First-principles data

tetragonal intermetallic RuPtNi$_{2}$(100) surface (I$\bar{4}$m2, tetragonal), d$_{slab}$ = 3.6 Å
functional: DFT-r2SCAN
work function Φ: 5.06 eV

monoclinic Ni$_{2}$SSe$_{3}$ (C2/m, monoclinic)
functional: r2SCAN+D3(BJ)
average interlayer spacing: 4.915 Å

chalcopyrite As$_{2}$GeMg, Ag atom occupying a Mg lattice site (AgMg), on 1 of 10 sublattice sites
functional: DFT-r2SCAN
energy of substitution: 2.06 eV

orthorhombic Y$_{3}$ZnN (yttrium zinc nitride) (Cmcm, orthorhombic), (100)-oriented surface, d$_{slab}$ = 5.3 Å
functional: DFT-PBEsol
surface energy σ: 1.32 J m-2

tetragonal W$_{2}$MnB$_{2}$ (tungsten manganese boride) (P4/mbm, tetragonal)
functional: DFT-HSE06
remark: not the ground state
average DOS within approximately ±0.4 eV of the Fermi level: 0.234 states/eV per atom
near-E$_{F}$ spin polarization: 19.35 %
highest spin moment of any atom: 3.231 μB

tetragonal intermetallic RuSn$_{2}$ (I4/mcm, tetragonal), As atom occupying a Sn lattice site (AsSn), on 1 of 16 sublattice sites
functional: optB88-vdW
average DOS within approximately ±0.4 eV of the Fermi level: 0.612 states/eV per atom

tetragonal intermetallic MnCo$_{4}$Al$_{5}$(110) surface (P4/mmm, tetragonal), d$_{slab}$ = 8.0 Å
functional: optPBE-vdW
average DOS within approximately ±0.2 eV of the Fermi level: 0.660 states/eV per atom
near-E$_{F}$ spin polarization: -4.27 %
highest spin moment of any atom: 2.745 μB

rhombohedral Mn$_{3}$Co$_{3}$Si$_{2}$ (manganese cobalt silicide) (R3m, rhombohedral), (11$\bar{2}$0)-oriented surface, d$_{slab}$ = 5.9 Å
functional: DFT-HSE06
average DOS within approximately ±0.2 eV of the Fermi level: 0.146 states/eV per atom
near-E$_{F}$ spin polarization: 86.93 %
highest spin moment of any atom: 4.131 μB

monoclinic Hf$_{2}$S$_{3}$Se (Pm, monoclinic), two-dimensional crystal, number of layers: 1
functional: GW (G0W0 from r2SCAN)
calculated E$_{g}$: 2.43 eV

triclinic Cr$_{3}$Se$_{4}$ (chromium selenide) (P$\bar{1}$, triclinic), neutral Se-on-Cr antisite defect (SeCr) (site 2 of 2), supercell size: 28 atoms, chemical potential limit: Cr-rich
functional: AM05
remark: doubtful: it includes the strain energy of another functional's geometry
E$_{f}$: 3.11 eV

Zn5HgS6 (P1)
functional: rVV10
ΔH$_{f}$: -0.64 eV atom⁻¹

trigonal intermetallic Hf$_{3}$Co$_{2}$Ga$_{4}$ (P3, trigonal), neutral missing Ga atom (VGa) (9-fold site), 27-atom supercell, referenced to the pure elements
functional: DFT-PBEsol
E$_{f}$: 1.71 eV